ThNiSi3 (Cmmm) by r2SCAN -> formation energy from the elements -0.7 eV atom⁻¹
Cs4Cd2PbSn (Amm2) by r2SCAN -> formation energy from the elements -0.3 eV atom⁻¹
SbNSe (P21/c) by r2SCAN+rVV10 -> formation energy from the elements -0.1 eV atom⁻¹
VCoNi6 (Amm2) by r2SCAN -> formation energy from the elements -0.1 eV atom⁻¹